Computed values

At the SevenNet-l3i5 (machine-learned potential) level, Ni8FeCr (P4/m) (1:1 superlattice) shows a Voigt–Reuss–Hill shear modulus of 80.01 GPa, a VRH Young's modulus of 211.6 GPa, a νH of 0.322, a speed of sound (longitudinal, polycrystalline) of 5.895 km s⁻¹, a vt (polycrystal) of 3.019 km s⁻¹ and a Debye temperature (elastic) of 453.8 K.

At the Stillinger-Weber (force field) level, Hg4SeTe3 (P3m1) shows a Voigt–Reuss–Hill shear modulus of 15.24 GPa, a VRH Young's modulus of 41.03 GPa, a stiffness matrix element C11 of 66.01 GPa, a stiffness matrix element C12 of 35.38 GPa, a stiffness matrix element C13 of 31.89 GPa and a stiffness matrix element C33 of 68.98 GPa.

According to PET-MAD-S 1.6 (machine-learned potential), Pt3Al3Nb2 (Pmmm) (1:1 superlattice) has a Voigt–Reuss–Hill shear modulus of 53.56 GPa, a VRH Young's modulus of 146.7 GPa, a νH of 0.370, a speed of sound (longitudinal, polycrystalline) of 4.771 km s⁻¹, a vt (polycrystal) of 2.169 km s⁻¹ and a Debye temperature (elastic) of 291.7 K.

According to Stillinger-Weber (force field), cubic ZnSe has a Voigt–Reuss–Hill shear modulus of 26.91 GPa, a VRH Young's modulus of 70.61 GPa, a stiffness matrix element C11 of 92.64 GPa, a stiffness matrix element C12 of 47.45 GPa, a stiffness matrix element C44 of 30.25 GPa and a νH of 0.312. As measured, it has a shear modulus of 29.1 GPa, a Young's modulus of 67 GPa (zincblende), a C11 of 81 GPa (cubic ZnS structure), a C12 of 48.8 GPa (298 K), a C44 of 39.84 GPa (zinc blende) and a Poisson's ratio of 0.28 (zinc blende).

According to PET-OMat-S (machine-learned potential), HfZrCN (P-6m2) (2 + 2 superlattice) has a Voigt–Reuss–Hill shear modulus of 149.1 GPa, a VRH Young's modulus of 365.8 GPa, a highest Γ-point phonon frequency of the simulation cell of 653.5 1/cm, a νH of 0.227, a speed of sound (longitudinal, polycrystalline) of 6.527 km s⁻¹ and a vt (polycrystal) of 3.881 km s⁻¹.

At the SevenNet-0 (machine-learned potential) level, ZrSrAs2 (P63/mmc) shows a Voigt–Reuss–Hill shear modulus of 25.11 GPa, a VRH Young's modulus of 65.92 GPa, a stiffness matrix element C11 of 86.69 GPa, a stiffness matrix element C12 of 44.12 GPa, a stiffness matrix element C13 of 45.25 GPa and a stiffness matrix element C33 of 85.32 GPa.

According to PBEsol, CdAgNaS2 (P3m1) has a Voigt–Reuss–Hill shear modulus of 14.76 GPa, a VRH Young's modulus of 39.23 GPa, a stiffness matrix element C11 of 78.94 GPa, a stiffness matrix element C12 of 41.62 GPa, a stiffness matrix element C13 of 18.81 GPa and a stiffness matrix element C33 of 47.79 GPa.

At the PET-OMAD-S (machine-learned potential) level, PtPdZrSiGe (C222) (1:1 superlattice) shows a Voigt–Reuss–Hill shear modulus of 36.70 GPa, a VRH Young's modulus of 102.6 GPa, a νH of 0.397, a speed of sound (longitudinal, polycrystalline) of 4.606 km s⁻¹, a vt (polycrystal) of 1.901 km s⁻¹ and a Debye temperature (elastic) of 253.5 K.